First-principles data

HSE06 gives Sr4N2HBr in R-3m a calculated band gap of 2.90 eV. r2SCAN predicts that ScTiRhIr in F-43m has an electrons per atom (filled shells, Sc 3d) of 1.9, a band centre from the Fermi level (filled shells, Sc 3d) of -3.34 eV, an electrons per atom (filled shells, Ti 3d) of 2.7, a band centre from the Fermi level (filled shells, Ti 3d) of -2.93 eV, an electrons per atom (filled shells, Rh 4d) of 8.4 and a band centre from the Fermi level (filled shells, Rh 4d) of -3.30 eV.